Q: What does PBEsol on HSE06 geometries give for Li incorporated on the Zn sublattice next to H at an interstitial site in IGZO in P2/m (Ga and Zn ordered in rows, charge +1, spin 1/2, about C1 symmetry, nucleus: Li with 1 H at 1.82 Å and 5 O at 1.85 to 2.21 Å, part of the defect, 2.01 Å from the atom with the most spin)?
A: The ⁷Li isotropic hyperfine coupling constant is -1.75 MHz, the b(⁷Li) in A∥ = a + 2b is 1.25 MHz, the e²qQ/h for ⁷Li is -0.19 MHz and the spin-up minus spin-down electron count in the atom's Voronoi cell is -0.003 electrons.